Calculated properties

methylated amorphous SiO₂ as a model for SiOCH, with 2.8 Si–CH₃ nm⁻² and 1.4 OH nm⁻², reaction Ru(dmbd)(CO)3 → Ru(dmbd)(CO)2* + CO (Ru(dmbd)(CO)3 = tricarbonyl(2,3-dimethylbutadiene)ruthenium) at a full inhibitor layer of acetic acid (bound by AcOH + OH* → C2H3O2* + H2O; 0.7 per nm²), 1.45 nm² supercell by ωB97M-V//r2SCAN+rVV10 (remark: not checked against measurements; an unconfirmed saddle; one patch of a glass that a learned potential made; the slab may have a lower form) -> transition-state energy (relative to the separated reactants) 0.85 eV, activation barrier (from the adsorbed state) 1.52 eV, shift of the transition-state energy by the inhibitor (inhibited less uninhibited surface, each at its best site) -0.08 eV
amorphous Al₂O₃ surface with an OH density of 7.2 nm⁻², reaction O-H* + MoCl5 → O-MoCl4* + HCl at a full inhibitor layer of butylsilane (bound by SiH3(nBu) + H* → SiC4H11* + H2; 2.7 per nm²), 1.11 nm² supercell by optB88-vdW//r2SCAN+rVV10 (remark: not checked against measurements; an unconfirmed saddle; one patch of a glass that a learned potential made; the slab has a lower form) -> transition-state energy (relative to the separated reactants) 0.05 eV, activation barrier (from the adsorbed state) 1.21 eV, shift of the transition-state energy by the inhibitor (inhibited less uninhibited surface, each at its best site) 1.28 eV
a-Si₃N₄ with 4.3 NH₂/nm² and 4.3 NH/nm², reaction [CH3O3S]* + Ru(EtCp)2 → EtCp* + [CH3O3S]Ru(EtCp) (Ru(EtCp)2 = bis(ethylcyclopentadienyl)ruthenium) at a full inhibitor layer of methanesulfonic acid (bound by MeSO3H + NH2* → CH3SO3* + NH3; 3.4 per nm²), less one molecule per cell,, 1.16 nm² supercell by HSE06-D3(BJ)//r2SCAN+rVV10 (remark: not checked against measurements; from a constrained structure, not a true saddle; its edge-sharing tetrahedra may be unusually reactive; one patch of a glass that a learned potential made; the slab has a lower form) -> transition-state energy (relative to the separated reactants) 4.62 eV, activation barrier (from the adsorbed state) 5.60 eV
bare Ru(0001) surface, reaction Ru(C6H6)(chd) → C12H13Ru* + H* (by C-H scission; Ru(C6H6)(chd) = (benzene)(1,3-cyclohexadiene)ruthenium) at a full inhibitor layer of acetic acid (bound by AcOH → C2H3O2* + ½ H2; 7.6 per nm²), 1.57 nm² supercell by r2SCAN+rVV10 (remark: not checked against measurements; from a constrained structure, not a true saddle; the inhibitors move aside, over an unknown barrier) -> transition-state energy (relative to the separated reactants) 6.43 eV, activation barrier (from the adsorbed state) 6.87 eV, shift of the transition-state energy by the inhibitor (inhibited less uninhibited surface, each at its best site) 9.56 eV